Ba$_{2}$Au$_{3}$ (R-3m); MACE-MPA-0 (machine-learned potential); lowest optical phonon at the zone centre (negative if imaginary): 43.80 cm⁻¹
AgZnGaSe$_{3}$ (Cm); DFT (r2SCAN); mean distance from the Ag site to its 4 nearest neighbours: 2.641 Å
Rb2CdI3Cl (Immm); r²SCAN+D3(BJ); lowest optical phonon at the zone centre (negative if imaginary): 18.83 cm⁻¹; mean electronic relative permittivity: 3.360; long-wavelength refractive index (mean over directions): 1.833
MgZnSi$_{2}$Sb$_{2}$P$_{2}$ (C2); hybrid DFT (HSE06); energy of mixing from MgZnSi2P4 and MgZnSi2Sb4 in the I-4 structure: 60.86 meV/atom; hole mass (harmonic mean over directions): 0.241 m_e
Ir5Ni (P4/mmm); HSEsol; volume: 13 Å³ per atom
ZrSiC$_{2}$ (R3m); SevenNet-0 (machine-learned potential) (remark: without LO-TO splitting); top optical phonon: 761 cm⁻¹
SnHfSiGeO7 (P1), -2.4% uniaxial strain along [001]; sX-LDA; theoretical band gap: 3.8 eV
MgAu4Sn (F-43m); DFT (r2SCAN); density of states within about 0.2 eV of the Fermi level: 0.274 states/eV per atom
CdSm$_{2}$Y (P4mm); PET-OMat-S (machine-learned potential); elastic constant C44: 33.17 GPa; Poisson's ratio (Hill average): 0.263; longitudinal speed of sound in a polycrystal: 3.197 km/s; transverse speed of sound in a polycrystal: 1.813 km/s; elastic Debye temperature: 192.3 K
Ir$_{3}$Si (I4/mcm); DFT (PBEsol); density of states within about 0.2 eV of the Fermi level: 0.556 states/eV per atom; shear modulus (Hill average): 126.9 GPa; Young's modulus (Hill average): 338.1 GPa; elastic constant C11: 511.1 GPa; elastic constant C12: 231.0 GPa; elastic constant C13: 244.9 GPa
BaHfN$_{2}$ (I-42d); r²SCAN+D3(BJ); volume: 19 Å³ per atom
CsKS (R-3m); SCAN; hole mass (harmonic mean over directions): 3.380 m_e
Zn4SSe2Te (R3m); DFT (r2SCAN) (remark: without LO-TO splitting); top optical phonon: 309 cm⁻¹
GaTeS (Cmcm), at a pressure of 4.5 GPa; MACE-MPA-0 (machine-learned potential); lowest optical phonon at the zone centre (negative if imaginary): -126.8 cm⁻¹
CsHgBrICl (P2$_{1}$/m); PBEsol+D3(BJ); theoretical band gap: 2.2 eV
Ru$_{2}$PtAl$_{3}$ (Cmmm); PET-OMat-S (machine-learned potential); energy of formation: -0.9 eV per atom
WZrO$_{4}$ (Imm2); DFT (PBEsol); density of states within about 0.2 eV of the Fermi level: 0.641 states/eV per atom; shear modulus (Hill average): 12.42 GPa; Young's modulus (Hill average): 36.11 GPa; Poisson's ratio (Hill average): 0.454; longitudinal speed of sound in a polycrystal: 5.574 km/s; transverse speed of sound in a polycrystal: 1.621 km/s
CuAl$_{5}$ (Pmmm); hybrid DFT (HSE06); energy of formation: 0.0 eV per atom
Ir3RhP4S4 (R3); RS-DDH; theoretical band gap: 2.3 eV
Hf$_{5}$ZrO$_{6}$ (P-6), [1-100], [0001] shear strain component = +3%; hybrid DFT (HSE06); energy relative to the unstrained cell: 5.195 meV/atom; shear stress: 4.442 GPa
RuCuAl$_{2}$ (Fm-3m); optB88-vdW; energy of formation: -0.4 eV per atom
ordered Cs$_{0.5}$K$_{0.5}$Br (R-3m), at a pressure of 3 GPa; HSE12; volume: 36 Å³ per atom
KCu$_{3}$S$_{2}$ (P-3m1); PET-OMAD-S (machine-learned potential); shear modulus (Hill average): 10.83 GPa; Young's modulus (Hill average): 27.24 GPa; elastic constant C11: 44.88 GPa; elastic constant C12: 18.55 GPa; elastic constant C13: 11.42 GPa; elastic constant C33: 17.87 GPa
Au$_{3}$Cu$_{2}$In (P-6m2); PET-OMat-S (machine-learned potential); energy of formation: 0.1 eV per atom